Within HSE, monoclinic (P21/c) HfO2 with Ba on 6.25% of the cation sites and compensating vacancies on 3.12% of the O sites (stress-free, one quasi-random Hf30Ba2O62 cell) (remark: not checked against measurements) is found to have a ⟨ε<sub>∞</sub>⟩ of 4.21.

Within GGA-PBEsol, Ce-doped tetragonal HfO<sub>2</sub> (P42/nmc) with 6.25% of the cation sites substituted (clamped to the polar phase's (111) plane at +2% biaxial strain, in its own lowest orientation, one quasi-random Hf30Ce2O64 cell) (remark: not checked against measurements; the tetragonal cell is distorted, and is tetragonal only on average) is found to have a ⟨ε<sub>∞</sub>⟩ of 5.30.

Within HSE, polar orthorhombic (Pca21) Hf0.25Zr0.75O2 with Ce on 6.25% of the cation sites (stress-free, one quasi-random Zr23Hf7Ce2O64 cell) (remark: not checked against measurements) is found to have a ⟨ε<sub>∞</sub>⟩ of 4.69.

Ge-doped tetragonal Hf<sub>0.5</sub>Zr<sub>0.5</sub>O<sub>2</sub> (P42/nmc) with 6.25% of the cation sites substituted (clamped to the polar phase's (001) plane at -3% biaxial strain, in its own lowest orientation, one quasi-random Hf15Zr15Ge2O64 cell) was studied in GGA-PBEsol (remark: not checked against measurements; the tetragonal cell is distorted, and is tetragonal only on average), where its ⟨ε<sub>∞</sub>⟩ equals 5.23.